{"compound": "Al(CH3)* → Al* + CH3* on Rh(211)", "method": "optB88-vdW//rev-vdW-DF2", "remark": "the same calculation in rev-vdW-DF2 missed its lab check", "forward activation barrier from the adsorbed reactant [eV]": 0.40}
{"compound": "amorphous InGaZnO4 with 6.9 OH groups/nm²", "system": "surface Zn atom (bonded to 4 O; 1.1 Å below the adsorbate-free surface's top heavy atom) beside intact adsorbed MoF6, coverage 0.86 per nm²", "method": "HSE06 ΔSCF on r²SCAN+rVV10 geometries", "remark": "its lab check passed, but had no case like this; one small patch, and a learned potential made the glass; the surface is metastable, as it has a lower form; its calibration, in a metal, may not carry over; at best metastable, as a reacted form is lower; a bond of the surface opens", "zinc 2p3/2 ionisation energy referred to the adsorbate-free surface's vacuum level after calibration against a single measured line [eV]": 1027.12}
{"compound": "P21/c-phase HfO2 with 3.12% of cation sites La, 3.12% of cation sites Gd and 1.56% of O sites vacant to compensate charge", "system": "stress-free, one quasi-random Hf30LaGdO63 cell", "method": "DFT (LDA)", "remark": "not checked against measurements; 4f levels left out", "calculated band gap Eg (counting any defect levels) [eV]": 3.5}
{"compound": "substitutional Ag on one Al site 4.0 Å below the Al-terminated Al3Ti(110) surface", "method": "r²SCAN+rVV10 on rescaled rev-vdW-DF2 geometries", "remark": "the same calculation in rev-vdW-DF2 missed its lab check on pure metals", "substitution energy E_sub (Ag on the Al site, elemental solid reference states) [eV]": 1.61}
{"compound": "atomic O adsorbed on Mo(110) precovered with 6.2 Br per nm²", "system": "1.12 nm² cell", "method": "optB88-vdW//rev-vdW-DF2", "remark": "the same calculation in rev-vdW-DF2 missed its lab check on clean surfaces", "formation energy with H2O(g) and H2(g) as reference states [eV]": -1.67, "change in adsorbate binding energy from the clean surface (positive = weakened, negative = strengthened) [eV]": 0.24}
{"compound": "B_Si defect in the topmost plane of the Si-terminated (111) surface of NiSi2", "method": "r²SCAN+rVV10 on rescaled rev-vdW-DF2 geometries", "remark": "the same calculation in rev-vdW-DF2 missed its lab check on pure metals", "E_form(B_Si) with respect to BH3(g) − 3/2 H2(g) and solid Si [eV]": 0.21, "energy change on moving the impurity to this site from an equivalent site 4.6 Å below the surface [eV]": -0.25}
{"compound": "clean tungsten (110) surface", "system": "(ethylcyclopentadienyl)(pyrrolyl)ruthenium adsorbed, 1.13 nm² cell", "method": "transition-state theory on r²SCAN+rVV10", "remark": "crowded by its periodic images; the adsorbed molecule has a nearly broken bond", "activation energy of non-dissociative desorption at 250 °C (Arrhenius) [eV]": 5.57, "log10 of the pre-exponential factor for molecular desorption in s⁻¹ at 250 °C": 18.5, "log10 k_des (k_des in s⁻¹) for desorption of the intact molecule at 150 °C": -47.8, "log10 k_des (k_des in s⁻¹) for desorption of the intact molecule at 250 °C": -35.1, "log10 k_des (k_des in s⁻¹) for desorption of the intact molecule at 350 °C": -26.6, "log10 k_des (k_des in s⁻¹) for desorption of the intact molecule at 450 °C": -20.4}
{"compound": "an isolated pair of neutral Sb and Os atoms", "system": "lowest electronic state found, classical scattering by the repulsive part of the potential, Sb striking Os at rest, by laboratory energy", "method": "scalar-relativistic r²SCAN", "remark": "not checked against measurements", "nuclear stopping power per unit atomic number density at 164 eV [eV Å²]": 441, "nuclear stopping power per unit atomic number density at 492 eV [eV Å²]": 869, "nuclear stopping power per unit atomic number density at 1640 eV [eV Å²]": 1670, "nuclear stopping power per unit atomic number density at 4920 eV [eV Å²]": 2820}
{"compound": "aminated monoclinic HfO2(001) (bridging NH2: 3.8 nm⁻², bridging OH: 3.8 nm⁻²)", "system": "surface N atom (bonded to 3 H and Hf; donating an H bond to O; 0.9 Å above the adsorbate-free surface's top heavy atom) beside reacted acetylacetone (enol) (split into C5H7O2 (on Hf) and H (on N)), coverage 0.95 per nm²", "method": "r²SCAN+rVV10", "remark": "the surface is metastable, as it has a lower form; other products may be lower", "shortest N–H bond [Å]": 1.01, "max. N-H bond distance [Å]": 1.02, "length of the N–Hf bond [Å]": 2.42, "d(H···O) of the donated H-bond [Å]": 2.15}
{"compound": "zinc-blende GaP", "system": "O(P)-Zn(Ga), net spin 0 μB at charge 0 and 1 μB at charge -1", "method": "DD-r²SCAN", "remark": "one charge is never the lowest (negative U); one vibration describes it poorly; such values missed their lab check", "Huang–Rhys factor S for relaxation in charge state 0 from the geometry of charge state -1": 34, "effective phonon energy ħΩ in charge state 0, along the 0/-1 configuration coordinate [meV]": 22, "Huang–Rhys factor S for relaxation in charge state -1 from the geometry of charge state 0": 8.9, "effective phonon energy ħΩ in charge state -1, along the 0/-1 configuration coordinate [meV]": 17, "spectral width of the emission at T = 0 K (h⁺ capture, initial q = -1) [eV]": 0.14}
{"compound": "slab model of the monoclinic Hf0.5Zr0.5O2 (-111) surface (P21/c, free-standing, 2 cation layers)", "system": "Hf and Zr in alternate planes, with 4 × (O replaced by 2 F) on each face per 44 Å² cell", "method": "HSE06 on r²SCAN+rVV10 geometries", "remark": "not checked against measurements; it may have no barrier to the lower form; only metastable; the k-mesh can miss a band edge", "E_vac − E_VBM at the surface with the higher E_vac [eV]": 11.07, "ionization potential (IP) at the face with the lower vacuum level [eV]": 10.50, "depth of the conduction band minimum below the higher of the two surface vacuum levels [eV]": 4.86, "electron affinity χ at the face with the lower vacuum level [eV]": 4.28, "calculated band gap Eg (counting any surface states) [eV]": 6.2}
{"compound": "AlMe2Cl adsorbed on dried amorphous SiO2, with strained, exposed Si and 1.4 free OH per nm²", "system": "coverage 0.69 per nm², intact", "method": "RPA@PBEsol//r²SCAN+rVV10", "remark": "not checked against measurements; one small patch, and a learned potential made the glass; counts from the monomer, though the vapour can be largely dimers; the surface is metastable, as it has a lower form; at best metastable, as a reacted form is lower in r2SCAN+rVV10", "adsorbate binding energy Eb (more negative = stronger binding) [eV]": -1.57}
{"compound": "non-crystalline In–Ga–Zn oxide with [In]:[Ga]:[Zn] = 3:1:1", "system": "O atom (neighbours Ga at 1.88 Å (which has 4 O), Zn at 2.04 Å (3 O), In at 2.12 Å (5 O), Zn at 2.15 Å (5 O); 2.56 Å from the defect) at an O vacancy (charge 0; the missing O was bonded to 2 In and 2 Zn; nearest metals In at 1.8 Å, Zn at 2.0 Å, Zn at 2.1 Å, In at 2.4 Å and Zn at 3.2 Å), 1 eV broadening, energy scale calibrated to ZnO's measured peak", "method": "r²SCAN with a full core hole", "remark": "not checked against measurements; a learned potential made the glass", "oxygen K-edge photoabsorption cross section at peak 1 of 2 [Mb]": 1.22, "cross section at the 2nd of 2 maxima in the O K-edge NEXAFS [Mb]": 0.93}
{"compound": "amorphous InGaO_x (In/Ga = 1/1)", "system": "In atom (bonded to 6 O; 2.61 Å from the defect) at interstitial H (charge +1; as a hydroxyl; nearest metals In at 2.6 Å, In at 2.7 Å, In at 2.7 Å, In at 3.0 Å and Ga at 3.0 Å)", "method": "DFT (r2SCAN)", "remark": "not checked against measurements; a learned potential made the glass; includes a lasting rearrangement of the glass; without the cell's charged background, about 0.2 eV higher per unit of positive charge; with the core hole its sign may differ", "initial-state In 1s core-level binding energy shift relative to the In average in the defect-free film [eV]": 0.11, "initial-state In 1s core-level binding energy shift relative to the same atom in the defect-free structure [eV]": -0.08}
{"compound": "single gas-phase pair of neutral Fe and Ge atoms", "system": "lowest electronic state found, spin-unrestricted", "method": "scalar-relativistic MP2", "remark": "less sure, as one determinant describes the pair poorly; unlike r2SCAN's", "excess of α over β electrons at an interatomic distance of 1.5 Å": 6, "excess of α over β electrons at an interatomic distance of 1.6 Å": 6}
{"compound": "gaseous BEt2Cl", "system": "name: chlorodiethylborane", "method": "binary-encounter-Bethe (BEB) theory on Hartree-Fock orbitals with an ωB97M-V threshold", "remark": "not checked against measurements", "total ionization cross section at an incident electron energy of 12 eV [Å²]": 0.215, "total ionization cross section at an incident electron energy of 15 eV [Å²]": 1.48, "total ionization cross section at an incident electron energy of 20 eV [Å²]": 5.07, "total ionization cross section at an incident electron energy of 30 eV [Å²]": 10.4, "total ionization cross section at an incident electron energy of 50 eV [Å²]": 14.9, "total ionization cross section at an incident electron energy of 70 eV [Å²]": 15.8}
{"compound": "perovskite BaTiO3 with 1 Ti replaced by Hf in a supercell of 8 formula units", "system": "stress-free, space group R3m, pseudocubic axes a ≤ b ≤ c", "method": "PBEsol on r²SCAN+rVV10 geometries", "remark": "not checked against measurements", "average Born effective charge of Hf along the a axis [e]": 6.59, "mean Born effective charge Z*bb of Hf [e]": 6.59, "average c-axis Born charge of hafnium [e]": 6.59, "average Born effective charge of O along the a axis [e]": -2.96, "mean Born effective charge Z*bb of O [e]": -2.96, "average c-axis Born charge of oxygen [e]": -2.96}
{"compound": "monoclinic (P21/c) HfO2 with Sc on 3.12% of cation sites and H on 1.56% of anion sites", "system": "stress-free, one quasi-random Hf31ScO63H cell", "method": "DFT (LDA)", "remark": "not checked against measurements", "calculated band gap Eg (counting any defect levels) [eV]": 4.0}
{"compound": "gaseous Ru(allyl)Cl(CO)2", "system": "name: (allyl)dicarbonylchlororuthenium", "method": "ωB97M-V//ωB97X-D3(BJ)", "ground state multiplicity M": 1}
{"compound": "amorphous Al2O3 with 7.2 OH/nm²", "system": "reaction [C6H5S]* + MoCl5 → Cl* + [C6H5S]MoCl4 at a full inhibitor layer of benzenethiol (bound by PhSH + OH* → C6H5S* + H2O; 2.7 per nm²), less one molecule per cell,, 1.11 nm² cell", "method": "rev-vdW-DF2//r²SCAN+rVV10", "remark": "not checked against measurements; an unconfirmed saddle; one patch of a glass that a learned potential made; the slab has a lower form", "TS energy relative to separated reactants [eV]": -0.93, "surface reaction barrier starting from the adsorbed state [eV]": 0.61}
{"compound": "fluorinated bixbyite In2O3(111) surface (10.1 F/nm²)", "system": "surface In atom (bonded to 4 F and 3 O; 2.1 Å below the surface's top heavy atom)", "method": "PBEsol ΔSCF on r²SCAN+rVV10 geometries", "remark": "its lab check passed, but had no case like this; one of several forms of this termination", "In 3d5/2 CLS relative to the substrate component [eV]": 0.91}
{"compound": "non-crystalline In–Ga–Zn oxide with [In]:[Ga]:[Zn] = 3:1:2", "system": "Zn atom (neighbours O at 1.91, 2.01 and 2.05 Å; H at 1.67 Å; nearest metal Zn at 2.66 Å; 1.67 Å from the defect) at an O vacancy holding one H (charge -1; as H on metal; the missing O was bonded to 2 In and 2 Zn; nearest metals In at 1.3 Å, In at 1.7 Å, In at 2.8 Å, Zn at 3.8 Å and Ga at 3.8 Å)", "method": "LAK ΔSCF on r²SCAN geometries", "remark": "not checked against measurements; a learned potential made the glass; metals trap two of the electrons, and in HSE06 such forms are almost never as stable as charge +1; without the cell's charged background, about 0.2 eV higher per unit of positive charge", "core-electron binding energy shift ΔCEBE of Zn 2p from the Zn mean in the defect-free film [eV]": 0.12}
{"compound": "ion-pair process e⁻ + SiH3OO → [O2]⁻ + [SiH3]⁺ + e⁻ (gas phase)", "system": "parent molecule: silylperoxyl radical", "method": "r²SCAN-D4//ωB97X-D3(BJ)", "remark": "not checked against measurements", "0 K thermochemical threshold energy [eV]": 9.94}
{"compound": "clean (10-10) surface of wurtzite ZnO", "system": "surface Zn atom (bonded to 3 O, and to Cl of the adsorbate; 0.1 Å below the adsorbate-free surface's top heavy atom) beside the adsorbed product of the step MoO2Cl2 → MoO2Cl* + Cl*, coverage 0.75 per nm²", "method": "PBEsol ΔSCF on r²SCAN+rVV10 geometries", "remark": "its lab check passed, but had no case like this; the product may have lower forms", "Zn 2p3/2 CLS relative to the substrate component [eV]": 0.27}
{"compound": "(111) facet of MgO, hydroxylated to 13.1 bridging OH per nm²", "system": "Ti atom (bonded to 4 Cl, and to O of the surface) of intact adsorbed TiCl4, coverage 1.09 per nm²", "method": "r²SCAN on r²SCAN+rVV10 geometries", "remark": "a bond of the surface opens", "Ti Bader charge (ground state) [e]": 2.10}
{"compound": "amorphous In-Ga-Zn oxide (In:Ga:Zn = 1:2:1)", "system": "In atom (neighbours O at 2.10, 2.11, 2.12, 2.16 and 2.21 Å; nearest metal Zn at 2.92 Å; 2.45 Å from the defect) at an O vacancy (charge +1; the missing O was bonded to 1 In, 2 Ga and 1 Zn; nearest metals Ga at 1.8 Å, Zn at 2.3 Å, Ga at 2.4 Å, In at 2.5 Å and Ga at 3.6 Å)", "method": "LAK on r²SCAN geometries", "remark": "not checked against measurements; a learned potential made the glass; the isotropic part lacks core polarization; this form is never the stable one in HSE06", "¹¹⁵In hyperfine tensor average (Axx + Ayy + Azz)/3 [MHz]": 52.0, "smallest-magnitude eigenvalue of the In-115 hyperfine matrix [MHz]": 46.0, "intermediate-magnitude principal value of the ¹¹⁵In hyperfine tensor [MHz]": 47.0, "¹¹⁵In hyperfine interaction along the principal axis of strongest coupling [MHz]": 64.0}
{"compound": "one Na atom on free-standing pristine monolayer 1H-WSe2", "system": "where it lands, in a periodic sheet of 81 atoms", "method": "r²SCAN+rVV10", "remark": "the spin state depends on the k-mesh", "E_HOMO − E_vac (atom side) [eV]": -3.01, "lowest unoccupied level relative to vacuum on the atom side [eV]": -2.93}
{"compound": "Ba3Ti2O7 member of the Ruddlesden-Popper homologous series", "system": "(001) film at +2% biaxial strain, space group Fmm2, the ideal Ruddlesden-Popper cell's axes a ≤ b", "method": "DFT (LDA)", "remark": "not checked against measurements", "a-axis lattice constant [Å]": 4.026, "cell parameter along the b axis [Å]": 4.026, "cell length c [Å]": 20.653, "formula-unit volume [Å3]": 167.39, "average bond angle at the anions bridging octahedra [degrees]": 174.0}
{"compound": "non-crystalline In–Ga–Zn oxide with [In]:[Ga]:[Zn] = 5:1:6", "system": "O atom (bonded to 2 In, 1 Ga and 1 Zn; 3.23 Å from the defect) at an O vacancy (charge +2; the missing O was bonded to 2 In and 2 Zn; nearest metals Zn at 1.9 Å, In at 2.2 Å, In at 2.3 Å, Zn at 2.6 Å and Ga at 3.2 Å)", "method": "HSE06 on r²SCAN geometries", "remark": "such values missed their lab check; a learned potential made the glass", "¹⁷O quadrupolar coupling constant C_Q [MHz]": 2.91}
{"compound": "amorphous Si3N4, surface groups: 4.3 NH2/nm² + 4.3 NH/nm²", "system": "reaction N-H* + Ru(EtCp)2 → N-Ru(EtCp)* + EtCpH (Ru(EtCp)2 = bis(ethylcyclopentadienyl)ruthenium) at a full inhibitor layer of butylamine (bound by BuNH2 → C4H11N*; 1.7 per nm²), 1.16 nm² cell", "method": "HSE06-D3(BJ)//r²SCAN+rVV10", "remark": "not checked against measurements; an unconfirmed saddle; its edge-sharing tetrahedra may be unusually reactive; one patch of a glass that a learned potential made; the slab has a lower form", "TS energy relative to separated reactants [eV]": 1.67, "surface reaction barrier starting from the adsorbed state [eV]": 2.78, "inhibitor-induced shift in transition-state energy (inhibited minus uninhibited surface, each at its best site) [eV]": 0.00}
{"compound": "(2×1) reconstruction of clean Si(001)", "system": "band of the antisymmetric Si-H stretch of SiH2 bonded to two Ge (one mode per cell) at the reacting site after the step SiH2(g) → SiH2* (at neighbouring atoms of two dimers in one row (bare Ge and bare Ge)), 2.4 nm² cell", "method": "rev-vdW-DF2", "remark": "the product may have lower forms", "⟨d⟩ of the stretching bonds [Å]": 1.503}
{"compound": "orthorhombic ZrO2", "space_group": "Pca2_1", "system": "Au(Zr) center", "method": "r²SCAN with HSE06 band edges", "max. stable charge state q [e]": 1, "lowest stable charge state [e]": -3}